DFT results

Fe3Ni20B6 [Fm-3m], (111) surface by r2SCAN (remark: on (111), O next to Fe and Ni, H to Ni) -> energy of H2O's fragments side by side in r2SCAN -1.09 eV
Au2C2Ti3(0001) surface [R-3m, no. 166] by r2SCAN (remark: on (0001), O next to Au, H to Au and Ti) -> energy of H2O's fragments side by side in r2SCAN 1.05 eV
Ga4Mn(110) surface [Im-3m, no. 229] by r2SCAN (remark: on (110), O next to Ga, H to Mn) -> energy of H2O's fragments side by side in r2SCAN -0.87 eV
BCNb2(010) surface [Cmcm, no. 63] by r2SCAN (remark: on the Nb side of (010), next to Nb) -> energy of H2O's fragments side by side in r2SCAN -3.04 eV
Au2C3V4(0001) surface [P-3m1, no. 164] by r2SCAN (remark: on (0001), O next to Au, H to Au and V) -> energy of H2O's fragments side by side in r2SCAN 1.55 eV
Ti3NbN4 [Pm-3m], (100) surface by r2SCAN (remark: on the TiN side of (100), O next to Ti, H to N) -> energy of H2O's fragments side by side in r2SCAN -0.67 eV
AgCTi2(0001) surface [P-3m1, no. 164] by r2SCAN (remark: on (0001), O next to Ag, H to Ti) -> energy of H2O's fragments side by side in r2SCAN -0.82 eV
B6Fe3Li2Ni18(0001) surface [R-3m, no. 166] by r2SCAN (remark: on the FeNi6 side of (0001), O next to Fe and Ni, H to Ni) -> energy of H2O's fragments side by side in r2SCAN -1.81 eV
Au2B4NbTi2(0001) surface [P-3m1, no. 164] by r2SCAN (remark: on (0001), O next to Au, H to Au and Ti) -> energy of H2O's fragments side by side in r2SCAN 0.80 eV
B3LuPt(010) surface [Cmcm, no. 63] by r2SCAN (remark: on (010), O next to B, H to Pt) -> energy of H2O's fragments side by side in r2SCAN -0.99 eV
MgRhIr2AlGe [Pnma], (001) surface by r2SCAN (remark: on (001), O next to Mg and Rh, H to Ir) -> energy of H2O's fragments side by side in r2SCAN -0.93 eV
Au3N4Ti6(0001) surface [R3m, no. 160] by r2SCAN (remark: on the second side of (0001), O next to Au, H to Au and Ti) -> energy of H2O's fragments side by side in r2SCAN 1.23 eV
Si2TaW5(001) surface [Pmma, no. 51] by r2SCAN (remark: on (001), next to Si) -> energy of H2O's fragments side by side in r2SCAN -1.62 eV
AlCuNi5Pt10Zn3(11-3) surface [Pm, no. 6] by r2SCAN (remark: on the first side of (11−3), O next to Al and Ni, H to Ni and Pt) -> energy of H2O's fragments side by side in r2SCAN -1.14 eV